Ru2Si3 [Pbcn]
functional: r²SCAN
hole mass (along b): 0.17 m_e
hole mass (along c): 0.51 m_e
hole mass (along a): 0.51 m_e
measured: hole mass = 7.5 m_e (orthorhombic, Hall mobility and Seebeck)

C16H10CrO6S [P2_1/m, #11]
functional: r2SCAN+rVV10
hole mass (along b): 5.1 m_e
hole mass (at 3° from [101]): 8.4 m_e

NaLiZn2Br6 [C2/c]
functional: r2SCAN+rVV10
hole mass (at 4° from [10−1]): 0.70 m_e
hole mass (at 21° from the normal to the ab plane): 3.5 m_e

K5TlBr6 [C2/m]
functional: r2SCAN+rVV10
hole mass (at 6° from [101]): 2.7 m_e
hole mass (at 6° from [10−1]): 9.0 m_e
hole mass (along b): 13 m_e

LiNpTi2O8 [C2/m]
functional: r²SCAN
hole mass (at 20° from the normal to the bc plane): 1.1 m_e
hole mass (along b): 2.3 m_e
hole mass (at 20° from c): 2.3 m_e

C10H17NO5S [C2]
functional: r2SCAN+rVV10
hole mass (along b): 1.8 m_e
hole mass (along c): 2.9 m_e

InNa4O8Tl3 [R-3m, #166]
functional: r²SCAN
hole mass (in the ab plane): 2.5 m_e
hole mass (along c): 18 m_e

Rb2KNaI4 [P2/m]
functional: r2SCAN+rVV10
hole mass (at 6° from the normal to the ab plane): 2.5 m_e
hole mass (along b): 2.5 m_e
hole mass (at 6° from a): 2.5 m_e

BiMoO6Y [P-31c, #163]
functional: r²SCAN
hole mass (in the ab plane): 0.50 m_e
hole mass (along c): 0.72 m_e

CrMgO7P2 [C2, #5]
functional: r2SCAN+U
hole mass (at 13° from [10−1]): 7.0 m_e
hole mass (along b): 17 m_e

AcGdO3 [Pnma, #62]
functional: r²SCAN
hole mass (along c): 3.1 m_e
hole mass (along a): 3.9 m_e
hole mass (along b): 10 m_e

C5H7N11O6 [P-1, #2]
functional: r2SCAN+rVV10
hole mass (at 17° from b): 9.5 m_e
hole mass (at 19° from c): 16 m_e

Na3LiTh2S6 [C2/m]
functional: r²SCAN
hole mass (at 6° from a): 2.8 m_e
hole mass (along b): 3.4 m_e
hole mass (at 6° from the normal to the ab plane): 5.1 m_e

cyclooctasulfur monoxide [Pca2_1, #29]
functional: r2SCAN+rVV10
hole mass (along c): 2.9 m_e
hole mass (along b): 5.0 m_e
hole mass (along a): 5.9 m_e

F5OTl2W [I4mm, #107]
functional: r2SCAN+U+rVV10
hole mass (in the ab plane): 11 m_e

Cl7In3Th [Cm, #8]
functional: r2SCAN+rVV10
hole mass (along b): 0.83 m_e
hole mass (at 2° from [10−1]): 1.6 m_e
hole mass (at 17° from [101]): 2.8 m_e

NaO8Se2Tm [P-1, #2]
functional: r²SCAN
hole mass (at 5° from the normal to the ab plane): 2.9 m_e
hole mass (at 39° from b): 5.6 m_e

BiCd4O(BO3)3 [Cm]
functional: r²SCAN
hole mass (along [10−1]): 2.2 m_e
hole mass (at 21° from the normal to the ab plane): 5.1 m_e
hole mass (along b): 6.9 m_e

BaCa2Cl9Cs3 [P-3m1, #164]
functional: r2SCAN+rVV10
hole mass (in the ab plane): 2.9 m_e
hole mass (along c): 3.6 m_e

silver(I) phosphate [R3c, #161]
functional: r²SCAN
hole mass (in the ab plane): 2.2 m_e
hole mass (along c): 1.7 m_e

magnesium pyroborate [P-1, #2]
functional: r²SCAN
hole mass (at 34° from the normal to the ac plane): 3.2 m_e
hole mass (at 38° from c): 3.9 m_e

FeMgMo3O14V [P2_1, #4]
functional: r2SCAN+U
hole mass (at 10° from [10−1]): 17 m_e
hole mass (along b): 25 m_e
hole mass (at 8° from [101]): 38 m_e

AgFeCl3 [C2/m]
functional: r2SCAN+U+rVV10
hole mass (along b): 7.0 m_e
hole mass (at 26° from the normal to the ab plane): 48 m_e

Br8Li3Os [C222, #21]
functional: r2SCAN+rVV10
hole mass (along a): 0.87 m_e
hole mass (along c): 6.6 m_e
hole mass (along b): 42 m_e